{"compound": "ZrNbAl₄", "space_group": "F4̄3m", "method": "MS0", "E_form [eV per atom]": -0.42}
{"compound": "Mg₂CdZn₂O₅", "space_group": "R3m", "method": "DFT-r2SCAN", "E_form [eV per atom]": -1.99}
{"compound": "Sr3CaS4", "space_group": "Pm-3m", "method": "DFT-HSE06", "E_form [eV per atom]": -2.31}
{"compound": "MgZnTe₂", "space_group": "Pmn2₁", "method": "BLYP", "E_form [eV per atom]": -0.81}
{"compound": "In₂Al₂NAs₃", "space_group": "P4̄m2", "method": "BEEF-vdW", "E_form [eV per atom]": -0.17}
{"compound": "Ca₂MgZnGa₄Al₂", "space_group": "C222", "method": "DFT-HSE06", "E_form [eV per atom]": -0.38}
{"compound": "TiMnRhPb", "space_group": "F-43m", "method": "PET-OMat-S (machine-learned potential)", "E_form [eV per atom]": -0.08}
{"compound": "IrAu₃", "space_group": "Pm3̄m", "method": "r²SCAN-L", "E_form [eV per atom]": 0.35}
{"compound": "NaBeAs", "space_group": "P6̄m2", "method": "DFT-HSE06", "E_form [eV per atom]": -0.47}
{"compound": "TiRhCuSn", "space_group": "F-43m", "method": "DFT-r2SCAN", "E_form [eV per atom]": -0.48}
{"compound": "Rb2AgAuTe2", "space_group": "P-6m2", "method": "DFT-r2SCAN", "E_form [eV per atom]": -0.78}
{"compound": "cubic double perovskite Sr₂AlTaO₆", "method": "revTPSS", "E_form [eV per atom]": -3.13}
{"compound": "In₂GaAlP₃Bi", "space_group": "Cm", "method": "DFT (LDA)", "remark": "doubtful: it includes the strain energy of another functional's geometry", "E_form [eV per atom]": -0.16}
{"compound": "Zn2GeS4", "space_group": "I-42m", "method": "DFT-r2SCAN", "E_form [eV per atom]": -0.75}
{"compound": "NiSc2O", "space_group": "R3m", "method": "DFT (LDA)", "remark": "doubtful: it includes the strain energy of another functional's geometry", "E_form [eV per atom]": -1.71}
{"compound": "CsNaSe", "space_group": "P6̄m2", "method": "PET-OMAD-S (machine-learned potential)", "E_form [eV per atom]": -1.03}